GGA-PBEsol run on Y3HfAl8 (space group P3m1) finished: compression modulus = 92 GPa
r2SCANh run on MnS (space group Cmc21) finished: net spin moment = 0.00 μB/atom
GGA-PBEsol run on Ni4AuSn3 (space group P4/mmm) finished: volume = 14.8 Å³/atom
HSEsol run on Ga5Sb3N6As2 (space group P3m1) (remark: doubtful: this method may have relaxed the cell to another structure than the given one) finished: volume = 16.4 Å³/atom